First-principles data

crystal	space group	method	formation enthalpy [eV per atom]
Ta$_{4}$CN$_{3}$	P2/m	MACE-MPA-0 (machine-learned potential)	-1.0
CdZnOS	P4/nmm	PBEsol	-0.8